## gold(III) oxide (100)/molybdenum diselenide (0001) heterointerface
r²SCAN+rVV10 with HSE06 band edges results
VBO (Au2O3 relative to MoSe2): -1.16 eV
CBO (Au2O3 relative to MoSe2): -0.0599 eV